polar orthorhombic (Pca21) Hf0.5Zr0.5O2, (111) film at +2% biaxial strain, one quasi-random Hf16Zr16O64 cell, single domain, axis 1 the long one and 3 along the polarization as counted from fluorite | r²SCAN+rVV10 | electronic (clamped-ion) part of the piezoelectric coefficient e33: 0.63 C m⁻² | ionic contribution to the piezoelectric coefficient e33: -2.12 C m⁻² | clamped-ion C33: 422 GPa
vacancy-compensated Lu-doped Pca2₁ ZrO2, Lu on 18.8% of cation sites and vacancies on 4.69% of O sites, no applied stress, random alloy modelled by one Zr26Lu6O61 SQS, single-domain, axis convention: 1 the longest axis, 3 parallel to P on the fluorite-referenced branch | r²SCAN+rVV10 (remark: the polar phase is strongly distorted; functionals disagree widely) | electronic (clamped-ion) part of the piezoelectric coefficient e33: 0.41 C m⁻² | ionic contribution to the piezoelectric coefficient e33: -0.45 C m⁻²
wurtzite GaN co-doped with Ca (25% of cation sites) and Ge (25% of cation sites), 0 GPa, Ga24Ca12Ge12N48 quasirandom supercell, single configuration, one polar domain | r²SCAN+rVV10 | electronic (clamped-ion) part of the piezoelectric coefficient e33: -0.71 C m⁻² | ionic contribution to the piezoelectric coefficient e33: 1.83 C m⁻² | clamped-ion C33: 359 GPa
polar orthorhombic (Pca21) Hf0.5Zr0.5O2 with Ce on 12.5% of the cation sites, stress-free, one quasi-random Hf14Zr14Ce4O64 cell, single domain, axis 1 the long one and 3 along the polarization as counted from fluorite | r²SCAN+rVV10 | electronic (clamped-ion) part of the piezoelectric coefficient e33: 0.64 C m⁻² | ionic contribution to the piezoelectric coefficient e33: -2.29 C m⁻² | clamped-ion C33: 423 GPa